r2SCAN+rVV10 gives the band of the O-H stretch of hydrogen-bonded OH bonded to Hf and two La (one mode per cell) at the reacting site after the step O-HfCl3* + H2O → O-HfCl2(OH)* + HCl (earlier: HfCl4 binds at O-H and loses Cl as HCl) on hydroxylated hexagonal La2O3(0001) surface with 10.0 OH/nm² (1.2 nm² cell) (remark: not checked against measurements; one of several forms of this termination; the product may have lower forms) an integrated IR absorption intensity per cell, polarised along the surface normal of 0.0 km/mol.
DD-RSH-CAM predicts that a rhodium substitutional on tungsten in WO3 (tungstic oxide) in No. 14 (remark: less sure for a partly filled d or f shell) has a transition level ε(+1/+2) measured from the VBM of 1.19 eV, a transition level ε(+1/+2) measured down from the CBM of 2.67 eV, a transition level ε(0/+1) measured from the VBM of 1.62 eV, a donor ionization energy (0/+1) of 2.24 eV, a transition level ε(-3/-2) measured from the VBM of 2.55 eV and a transition level ε(-3/-2) measured down from the CBM of 1.31 eV.
RPBE on r2SCAN geometries gives dissolved Ru in AuAl2 in Fm-3m (rich limits set by the pure elements or spontaneous vacancies, ignoring other compounds) (remark: the same calculation in r2SCAN missed its lab check; this route is in doubt) an activation energy for Al-vacancy-mediated diffusion at equilibrium under Au-rich conditions, referenced to the most stable site of 2.88 eV and an equilibrium Ea for Al-vacancy-assisted diffusion from the ground-state site, Al-rich of 5.38 eV.
optB88-vdW on rev-vdW-DF2 geometries predicts that an ordered monolayer of the carboxylic acid C13H23F3O2 (R-COOH → RCOO* + ½ H2, R = 12,12,12-trifluorododecyl) on adsorbate-free Ta(110) surface (4.35 molecules per nm², 1 per cell) (remark: this kind of calculation missed its lab check; such changes were mostly too negative; noisy by about 0.05 eV; a carboxylate has bent over, and binds through its carbon too) has a work function difference (coated minus uncoated) of -0.27 eV.